Computed values

With r²SCAN, we obtain for diffusion of interstitial carbon in tetragonal TiAlN2 (space group No. 141) (at rest C takes a site of N and pushes that atom out, at the highest saddle for diffusion within the (001) plane, C next to 2 Al and 2 N and 4 Ti) a vibrational energy ħω of C in the fixed host (lower of two modes across the path) of 72 meV and a vibrational energy ħω of C in the fixed host (higher of two modes across the path) of 129 meV.